Calculated properties

Compound & Space group & Theory & 5p orbital population per Sn atom (occupied states) & Normalized first moment of the occupied Sn 5p projected density of states about E$_{F}$ [eV] \\
\hline
hexagonal Sn$_{3}$CoZr$_{5}$ & P6$_{3}$/mcm & r2SCAN & 3.0 & -2.62 \\